First-principles data

crystal; space group; method; result
Y₂RhIr₃P₄; P-4m2; r2SCAN; "number of electrons in occupied 4d states per Y atom 2.2; centroid of the occupied Y 4d PDOS (EF = 0) -3.21 eV; number of electrons in occupied 4d states per Rh atom 8.2; centroid of the occupied Rh 4d PDOS (EF = 0) -3.37 eV; number of electrons in occupied 5d states per Ir atom 7.8; centroid of the occupied Ir 5d PDOS (EF = 0) -4.00 eV"
MgNbRuIr; F-43m; r2SCAN; "average partial charge on magnesium by Bader partitioning 1.61 e; average partial charge on niobium by Bader partitioning 1.40 e; average partial charge on ruthenium by Bader partitioning -1.08 e; average partial charge on iridium by Bader partitioning -1.93 e"
CsDyGeBr₆; P312; r²SCAN+rVV10; E_f -1.59 eV per atom
Sr₃CuAu; C2/m; r2SCAN; DOS(EF) 0.69 per eV per atom